First-principles data

CuSbSe [Pnma, #62], neutral copper vacancy defect (Vac_Cu), 24-atom cell, from the pure elements by r2SCAN+SOC (remark: doubtful: it includes the strain energy of another functional's geometry) -> formation energy 0.1 eV